* substrate-free HfO2 film 6 cation layers thick, cut parallel to the (100) plane of the antipolar Pbca crystal, top and bottom surfaces each with 2 NH3 added per 26 Å², Miller indices of the 10.0 × 5.2 × 5.0 Å cell: PBEsol on r2SCAN+rVV10 geometries (remark: not checked against measurements; sensitive to the arrangement of H) magnitude of the vacuum-level step across the film 0.00 eV
* amorphous Al2O3 with 7.2 OH per nm², gain peak (mostly the antisymmetric deformation of CH3 bonded to Si) in the infrared difference spectrum (after less before, reacting groups only, field normal to the surface, 20 cm-1 line width) of the step O-H* + SiMe3(NMe2) → O-SiMe3* + HNMe2, 1.1 nm² cell: r2SCAN+rVV10 (remark: not checked against measurements; one small patch, and a learned potential made the glass; the product may have lower forms) increase in infrared intensity per cell (equivalent single line of the same height) 1.6 km/mol
* B32 LiCd, r2SCAN-optimized geometry: r2SCAN + spin-orbit coupling Sharvin conductance per unit area through the (001) plane 0.742 ×10¹⁵ S/m², Sharvin conductance per unit area through the (110) plane 0.722 ×10¹⁵ S/m², Sharvin conductance per unit area through the (111) plane 0.748 ×10¹⁵ S/m²
* gas-phase reaction Co(dmamp)3 → Co(dmamp)2 + dmamp, dmamp: 1-dimethylamino-2-methyl-2-propoxo: PBE0-D3(BJ) (remark: a ground state's spin is unsure) initial-state Co-O bond length for the ligand that is lost 1.785 angstrom, initial-state Co-N bond length for the ligand that is lost 4.705 angstrom, total Wiberg-Mayer bond order to the dissociating ligand 0.68, relaxed force constant of the breaking bond 300 N/m, QTAIM charge of the leaving ligand in the reactant -0.57 e, electronic bond dissociation energy without fragment relaxation 325 kJ mol⁻¹